Calculated properties

formula & space group & theory & electronic density of states near the Fermi level (within about 0.2 eV) [states/eV per atom] & spin polarization near E$_F$ [%] & maximum site-projected spin moment [Bohr magnetons] \\
\hline
Fe$_5$CoNi & Cm & GAM & 0.804 & -64.46 & 2.906 \\